Calculated properties

## Ca2TaIr4Ga3 (C222)
r2SCAN meta-GGA results
density of states within about 0.4 eV of the Fermi level: 0.455 states/eV per atom

## HfCoGe (P4/nmm), neutral germanium monovacancy (V_{Ge}), 24 atoms/cell
TPSS results
density of states within about 0.4 eV of the Fermi level: 0.670 states/eV per atom

## Ru3RhPt (P3m1), gallium-for-platinum substitution (Ga_{Pt}) (next to 6 Pt, 3 Rh and 3 Ru), 16.7% Ga doping
DFT (PBEsol) results
density of states within about 0.4 eV of the Fermi level: 1.021 states/eV per atom

## Mg6ZnGa (I4/mmm), Tl substituting for Ga, 1 in 5
DFT (PBEsol) results
remark: doubtful
density of states within about 0.4 eV of the Fermi level: 0.377 states/eV per atom

## Zr3TiWSi3 (P-6c2), neutral interstitial silicon (Si_{i}), 32 atoms/cell
r2SCAN meta-GGA results
density of states within about 0.4 eV of the Fermi level: 0.477 states/eV per atom

## PtGaSi (P4/nmm), neutral antisite silicon on the gallium sublattice (Si_{Ga}), 24 atoms/cell
MS0 results
density of states within about 0.4 eV of the Fermi level: 0.277 states/eV per atom

## Pt3In4 (R-3m), neutral Pt interstitial, 28-atom cell
r2SCAN+SOC results
density of states within about 0.4 eV of the Fermi level: 0.401 states/eV per atom

## La8Ge5Bi (I-4)
DFT (PBEsol) results
density of states within about 0.4 eV of the Fermi level: 0.646 states/eV per atom

## BaH2Cu3V2O10 (C2/m)
DFT (PBEsol) results
remark: not the ground state; doubtful: two programs disagree under PBEsol
density of states within about 0.4 eV of the Fermi level: 0.260 states/eV per atom
spin polarisation near the Fermi level: -44.56 %

## LaRh6Se8 (R-3), neutral selenium monovacancy (V_{Se}) (3-fold site), 30 atoms/cell
optB88-vdW results
density of states within about 0.4 eV of the Fermi level: 0.554 states/eV per atom

## YCuP (I41md), Lu substituting for Y, 1 in 10
rev-vdW-DF2 results
density of states within about 0.4 eV of the Fermi level: 0.410 states/eV per atom

## BaAgO2 (Cmmm)
r2SCAN+rVV10 results
density of states within about 0.4 eV of the Fermi level: 0.173 states/eV per atom

## AuAg12Sn3 (Amm2)
HSE06 hybrid DFT results
density of states within about 0.4 eV of the Fermi level: 0.250 states/eV per atom

## V6IrNi (Pm-3), cobalt-for-nickel substitution (Co_{Ni}), substitution level 1/4
HSE06 hybrid DFT results
density of states within about 0.4 eV of the Fermi level: 0.644 states/eV per atom

## Hf3ZrBi2P2 (P3m1)
SCAN results
density of states within about 0.4 eV of the Fermi level: 0.303 states/eV per atom

## MgLa2Ge2 (P4/mbm), neutral antisite lanthanum on the magnesium sublattice (La_{Mg}), 30 atoms/cell
rev-vdW-DF2 results
density of states within about 0.4 eV of the Fermi level: 0.526 states/eV per atom

## Sc3InO (R-3m), N substituting for O, 1 in 7
HSE06 hybrid DFT results
density of states within about 0.4 eV of the Fermi level: 0.525 states/eV per atom

## Ta2Nb2Cr3 (P3m1)
SCAN results
density of states within about 0.4 eV of the Fermi level: 0.877 states/eV per atom

## V5P3N (P63/mcm), neutral interstitial oxygen (O_{i}), 36 atoms/cell
DFT-LDA results
density of states within about 0.4 eV of the Fermi level: 0.830 states/eV per atom

## Nb6CN5 (P-6m2), oxygen-for-nitrogen substitution (O_{N}) (site 2 of 3), substitution level 1/20
r2SCAN meta-GGA results
density of states within about 0.4 eV of the Fermi level: 0.228 states/eV per atom

## Mg7Ga4 (P-6m2), lead-for-gallium substitution (Pb_{Ga}) (11-fold site), substitution level 1/12
TM results
density of states within about 0.4 eV of the Fermi level: 0.325 states/eV per atom

## Nb7Pt (R-3m)
r2SCAN meta-GGA results
density of states within about 0.4 eV of the Fermi level: 0.774 states/eV per atom

## Hf2Ti2Al3 (Cmmm)
MS2 results
density of states within about 0.4 eV of the Fermi level: 0.590 states/eV per atom

## HfZr3Ta2N6 (Cm)
BEEF-vdW results
density of states within about 0.4 eV of the Fermi level: 0.347 states/eV per atom